Simulation summary

[r2SCAN meta-GGA] triclinic MnCr2Se4 in P-1, point defect V_Cr^{×}, 28-atom supercell, referenced to the pure elements (remark: doubtful: it includes the strain energy of another functional's geometry): E_f = 2.76 eV
[r2SCAN+D3(BJ)-ATM] trigonal In4Ga2Se5S in P3m1, point defect V_In^{×} (site 2 of 4), 36-atom supercell, referenced to the pure elements (remark: doubtful: it includes the strain energy of another functional's geometry): E_f = 2.60 eV
[MS-PBEl] cubic Nb6WRh in Pm-3, point defect V_W^{×}, 32-atom supercell, referenced to the pure elements (remark: doubtful: it includes the strain energy of another functional's geometry): E_f = 2.98 eV
[r2SCAN meta-GGA] Hf4SnAsN2 in P-6m2, neutral Hf vacancy (site 2 of 2), 32-atom cell, from the pure elements (remark: doubtful): E_f = 1.58 eV
[r2SCAN+rVV10] In7AlSb8 in Amm2, neutral In interstitial, 32-atom cell, from the pure elements (remark: doubtful): E_f = 1.95 eV
[HSE06 hybrid DFT] Ti5GeSi2 in Fmmm, neutral Ge-on-Ti antisite (14-fold site), 32-atom cell, from the pure elements (remark: doubtful: it includes the strain energy of another functional's geometry): E_f = 1.73 eV
[HSE06 hybrid DFT] monoclinic Ga2Al4AsSb5 in C2, point defect V_Al^{×} (next to 4 Sb), 36-atom supercell, referenced to the pure elements (remark: doubtful: it includes the strain energy of another functional's geometry): E_f = 3.34 eV
[BEEF-vdW] tetragonal YRhPtSi2 in I-4m2, point defect O_i^{×}, 25-atom supercell, referenced to the pure elements (remark: doubtful: it includes the strain energy of another functional's geometry): E_f = -1.74 eV
[r2SCAN+rVV10] tetragonal NiCu3 in P4/mmm, point defect Ni_Cu^{×} (next to 12 Cu), supercell of 32 atoms, under nickel-rich conditions: E_f = 0.21 eV
[DFT (PBEsol)] orthorhombic CaTi2IrO8 in Cmmm, point defect Ir_Ti^{×}, 24-atom supercell, referenced to the pure elements: E_f = 6.44 eV
[r2SCAN+SOC] hexagonal MoNi7 in P-6m2, point defect V_Ni^{×} (site 1 of 3), supercell of 24 atoms, under molybdenum-rich conditions: E_f = 1.44 eV
[HSE06 hybrid DFT] triclinic Y6Ge2SbSe3 in P-1, point defect Sb_Se^{×} (site 1 of 2), 36-atom supercell, referenced to the pure elements (remark: doubtful: it includes the strain energy of another functional's geometry): E_f = 1.62 eV
[PET-OMat-S (machine-learned potential)] trigonal TiNb3Co8 in P3m1, point defect V_Co^{×} (site 2 of 4), 36-atom supercell, referenced to the pure elements: E_f = 2.03 eV
[DFT-LDA] CrCdO6I in P312, neutral Cr interstitial, 27-atom cell, from the pure elements (remark: not the ground state; doubtful: it includes the strain energy of another functional's geometry): E_f = -5.94 eV
[r2SCAN meta-GGA] tetragonal Ga3S4 in I41/amd, point defect H_i^{×}, supercell of 28 atoms, under sulfur-rich conditions (remark: doubtful: it includes the strain energy of another functional's geometry): E_f = 0.64 eV
[r2SCAN meta-GGA] In7As5Sb2 in Immm, neutral In vacancy (site 3 of 4), 28-atom cell, from the pure elements: E_f = 1.73 eV